| formula | case | functional | interatomic Cl-C distance in the activated complex (bond cleaved by the reaction) [Å] | lower limit of the imaginary vibrational frequency at the transition state [cm-1] |
|---|---|---|---|---|
| bare Ag(111) surface | etch step CCl4(g) → CCl3 (on 1 Ag) + Cl (on 3 Ag) (CCl4 breaking its C-Cl bond), 1.15 nm² surface cell | r2SCAN+rVV10 | 2.07 | 189 |